a-InGaO (In:Ga = 1:5), O atom (bonded to 1 In and 2 Ga; 3.97 Å from the defect) at interstitial H (charge -1; as a hydroxyl; nearest metals Ga at 2.6 Å, Ga at 2.7 Å, Ga at 2.8 Å, Ga at 2.9 Å and Ga at 3.0 Å) by LAK on r²SCAN geometries (remark: such values missed their lab check; a learned potential made the glass; metals trap two of the electrons, and in HSE06 such forms are almost never as stable as charge +1; includes a lasting rearrangement of the glass) => NQCC C_Q for ¹⁷O 6.07 MHz
hydroxylated hexagonal La2O3(0001) surface at a coverage of 10.0 OH nm⁻², S atom (in SH; bonded to H, and to 2 La of the surface; accepting an H bond from O) of the adsorbed product of the step OH* + H2S → SH* + H2O, coverage 0.83 per nm² by r²SCAN on r²SCAN+rVV10 geometries (remark: one of several forms of this termination; the surface is metastable, as it has a lower form; the product may have lower forms) => Bader atomic charge q(S) in the electronic ground state -0.59 e